Calculated properties

According to ωB97M-V/C-PCM//B3LYP-D4, aqueous germanium–germanium bond oxidation in the Ge(GeH3)F2–GeH3 cluster model of Ge with HO2⁻ as the oxidant (with 3 extra water molecules treated explicitly, 1 mol L⁻¹ etchant, oxidation via a multistep mechanism) (remark: this method missed its lab check; probably too high, as this functional overestimates saddles with a long O-O bond; ωB97M-V's barriers for Ge and SiGe are far above those from measured etch rates) has an activation free energy at 25 °C (largest rise from the reactants or any earlier minimum, on or off the pathway) of 97.2 kJ mol⁻¹ and a lg(k/s⁻¹) per bond from Eyring theory at 25 °C and c(etchant) = 1 mol/L of -4.2.